Simulation summary

Crystal, Symmetry, Case, Functional, Remark, Result
beta-Si3N4, P6_3/m, "vacancy–C complex (V_N–C_N), charge +1, spin 1/2, on the N site with 3 Si at a mean 1.74 Å and the N site with 3 Si at a mean 1.74 Å, about C1 symmetry, nucleus: Si with 2 N at 1.74 Å and 1 C at 1.85 Å, 1.85 Å from the atom with the most spin", PBEsol on HSE06 geometries, this charge is never the stable one; the isotropic part lacks core polarization, ²⁹Si isotropic hyperfine coupling constant 28.1 MHz; anisotropic ²⁹Si hyperfine constant b (A∥ = a + 2b) 0.90 MHz
alpha-Al2O3, R-3c, "C on Al's site, charge 0, spin 1/2, about C3 symmetry, nucleus: Al with 6 O at 1.76 to 2.19 Å, 2.95 Å from the atom with the most spin, mean of 3 alike", DD-PBE0 on HSE06 geometries, -, atomic spin population (Voronoi partitioning) 0.003 electrons
gaseous MoO2Cl2(AsH3)⁺, -, "doublet, cation of: (arsine)dichlorodioxomolybdenum", ωB97X-D3(BJ), -, lowest Hirshfeld atomic spin density among the O atoms 0.03; highest Hirshfeld spin population among the oxygen atoms 0.13; Hirshfeld atomic spin population of each Cl 0.00; Hirshfeld spin population on the arsine ligand 0.81
gaseous IrH3, -, name: iridium trihydride, CCSD(T)//ωB97X-D3(BJ), not checked against measurements, adiabatic ionization energy 8.94 eV; E(neutral) − E(anion) with both at the neutral equilibrium geometry 0.42 eV; adiabatic electron affinity (AEA) 0.84 eV; vertical detachment energy (VDE) of the anion 2.40 eV
Br⁻ + CCl2I dissociation channel of isolated CCl2BrI⁻, -, -, ωB97M-V//ωB97X-D3(BJ), not checked against measurements, dissociation energy D_0 0.70 eV
"cyclo[CH2CH2CH2CH2CH2CH2](ads) on TiN(100), N/Ti-terminated", -, -, optB88-vdW//rev-vdW-DF2, the same calculation in rev-vdW-DF2 missed its lab check, adsorption energy (negative values indicate binding) -0.61 eV; formation energy relative to CH4(g) and H2(g) 3.21 eV
dissociation of adsorbed HCN into adsorbed CH and N on C-precovered Ir(111) (3.9 C atoms per nm²), -, in-plane cell area 1.03 nm², harmonic transition-state theory on rev-vdW-DF2, "this method missed its lab check on clean surfaces' barriers; the barrier may be too high, as the path starts above the reactants' lowest state; the layer rearranges into a higher form than its reference, and a lower one may exist; the search may have missed a lower arrangement of the layer", "log10 of the rate constant of the forward reaction in s⁻¹ at 200 °C -3.4; log10 of the rate constant of the forward reaction in s⁻¹ at 300 °C -0.8; log10 of the rate constant of the forward reaction in s⁻¹ at 400 °C 1.1; base-10 logarithm of the per-site reverse rate constant in s⁻¹ at 300 °C and unit coverages -1.7; common logarithm of the reaction probability per surface collision from the gas phase at 300 °C, layer blocking not included -7.9"
"Be–Cu pair (neutral atoms, isolated)", -, "interaction energy as a fraction of the bare internuclear repulsion, lowest state identified", scalar-relativistic r2SCAN, not checked against measurements, screening function of the repulsive pair potential at 0.8 Å 0.0228; screening function of the repulsive pair potential at 0.9 Å 0.0155; screening function of the repulsive pair potential at 1 Å 0.0106; screening function of the repulsive pair potential at 1.1 Å 0.00719; screening function of the repulsive pair potential at 1.2 Å 0.00470; screening function of the repulsive pair potential at 1.3 Å 0.00280